crystal, space group, case, functional, remark, result
La₂MnCo₃As₄, P-4m2, -, SevenNet-0 (machine-learned potential), without LO-TO splitting, highest zone-center phonon 214 cm⁻¹
Ag2Bi2ZrO4Se2, I4/mmm, -, rev-vdW-DF2, -, formation energy -1.46 eV per atom
Co₃Pt₂PdNi₂, Pmmm, -1.2% uniaxial strain along [001], MACE-MPA-0 (machine-learned potential), -, "energy relative to the unstrained cell 1.087 meV/atom; uniaxial stress, positive in tension -2.217 GPa"
Li₂SnGeO₄, Cm, -, SevenNet-0 (machine-learned potential), -, bulk modulus 49 GPa
SiGeO₄, I-4, +1.8% shear strain between [100] and [001], rigid-ion Morse (force field), doubtful, energy relative to the unstrained cell 1.200 meV/atom; shear stress 1.131 GPa
Cu₃Al₅, C2/m, at 8 GPa, DFT-PBEsol, -, density of states within about 0.2 eV of the Fermi level 0.320 states/eV per atom
Tl4MnSnF12, R-3m, at 6 GPa, DFT-PBEsol, -, lattice constant a 5.709 Å; lattice constant c 27.84 Å; density 7.730 g/cm³; mean distance to the nearest neighbour 2.099 Å
LiBi₄Nb₃O₁₄, C2/c, -, DFT-HSE06, -, electron effective mass 1.18 electron masses